Calculated properties

When a CaO11Ti5(0 1 0) slab in Pnma (top layer O, then O and Ti2O, from the bulk band edges) is calculated with r²SCAN, the ionization potential is 7.17 eV.